DFT results

| Compound | Space group | System | Method | Remark | Work function [eV] |
|---|---|---|---|---|---|
| titanium tin selenide (Ti3SnSe8) | - | freestanding sheet | GGA-PBE | doubtful | 5.31 |
| orthorhombic gold tin antimonide (AuSn2Sb2) | Aea2 | (100) slab, 6.6 Å thick film | GGA-PBEsol | - | 4.27 |
| orthorhombic titanium palladium silicide (TiPdSi2) | Pmn2_1 | (010) slab, 11.4 Å thick film | GGA-PBEsol | - | 4.67 |
| monoclinic iron nickel boride (FeNiB2) | P2_1/m | (010) slab, 9.0 Å thick film | GGA-PBEsol | doubtful: the k-mesh, or the interpolation on it, may be too coarse | 5.30 |
| rhombohedral tin arsenide (Sn4As3) | R-3m | (10-11) slab, 10.7 Å thick film | GGA-PBE | - | 4.38 |
| orthorhombic titanium iridium oxide (TiIrO4) | Cmmm | (010) slab, 13.0 Å thick film | DFT-LDA | - | 6.41 |
| gamma-TiCu(001) surface | P4/nmm | 5.8 Å thick film | GGA-PBEsol | - | 4.24 |
| scandium monoantimonide | - | (001) thin film, thickness t ≈ 12 Å | GGA-PBEsol | - | 4.39 |